Computed values

| compound | functional | remark | result |
|---|---|---|---|
| (ZrO₂)₀.₅₅₂(SiO₂)₀.₄₀₆(Ta₂O₅)₀.₀₄₂ glass | r2SCAN | a learned potential made the glass | static relative permittivity 13.0 |
| amorphous Hf79Y21 oxide | r2SCAN with HSE06's shift | a learned potential made the glass | calculated Tauc-plot optical bandgap 5.47 eV; n(633 nm) 2.068 |
| amorphous Si50B26Sr14Zr10 oxide | r2SCAN | a learned potential made the glass | static relative permittivity 6.12 |
| (TiO₂)₀.₇₅(Bi₂O₃)₀.₂₅ glass | r2SCAN with HSE06's shift | a learned potential made the glass | calculated Tauc-plot optical bandgap 3.75 eV; n(633 nm) 2.407 |
| (Al₂O₃)₀.₅₁₆(TiO₂)₀.₃₈₇(La₂O₃)₀.₀₉₇ glass | r2SCAN with HSE06's shift | a learned potential made the glass | calculated Tauc-plot optical bandgap 4.47 eV; n(633 nm) 1.900 |
| amorphous Nb35Ti7Te58 oxide | r2SCAN+rVV10 | a learned potential made the glass | density ρ 5.152 g/cm3; E 60.2 GPa; mean number of nearest neighbours around a cation 4.80; avg. bond length 1.968 Å; energy of formation ΔEf -1.92 eV per atom |
| amorphous Si40Al31Ti19B10 oxide | r2SCAN | a learned potential made the glass | static relative permittivity 6.73 |
| Ge₃₀Te₄₅Se₂₅ glass (at.%) | r2SCAN | a learned potential made the glass | static relative permittivity 18.2 |
| (ZrO₂)₀.₆₀₁(Al₂O₃)₀.₂₁₇(Bi₂O₃)₀.₁₈₂ glass | r2SCAN with HSE06's shift | a learned potential made the glass | calculated Tauc-plot optical bandgap 4.14 eV; n(633 nm) 2.157 |
| amorphous Hf71Sr24Al5 oxide | r2SCAN with HSE06's shift | a learned potential made the glass | calculated Tauc-plot optical bandgap 5.48 eV; n(633 nm) 1.969 |
| (SiO₂)₀.₅₈(CaO)₀.₃₃(ZrO₂)₀.₀₉ glass | r2SCAN+rVV10 | a learned potential made the glass | density ρ 2.971 g/cm3; E 73.9 GPa; mean number of nearest neighbours around a cation 4.92; avg. bond length 2.007 Å; energy of formation ΔEf -3.19 eV per atom |
| ZrO₂-HfO₂ glass (molar ratio 59:41) | r2SCAN with HSE06's shift | a learned potential made the glass | calculated Tauc-plot optical bandgap 5.12 eV; n(633 nm) 2.161 |